Computed values

Q: What does RPBE give for Cl substituted on the Si site at the CoSi2 (fluorite) Σ3 (112)[1-10] symmetric tilt boundary (solute coverage 0.96 atoms/nm²) (remark: not checked against measurements)?
A: The minimum E_seg with respect to an equivalent bulk CoSi2 site (negative if bound) is -0.99 eV.